crystal	case	method	result
TeO2(HO2)2(OH)2²⁻ ion in water solution	octahedral, singlet, ligand bound by 2 O, protonated at O ×2; ligand, in any protonation state: peroxide	B3LYP-D4/C-PCM with no outer waters	r(O–H) for the most positive H 0.973 angstrom; zero-point energy (ZPE) 169.9 kJ mol⁻¹; CN(Te) 6
aqueous [Ir(C6H5N3)(H2O)5]³⁺	octahedral, singlet, ligand bound by 1 ring N, protonated at ring N; ligand, in any protonation state: benzotriazole	B3LYP-D4/C-PCM with no outer waters	r(O–H) for the most positive H 0.976 angstrom; zero-point energy (ZPE) 632.2 kJ mol⁻¹; CN(Ir) 6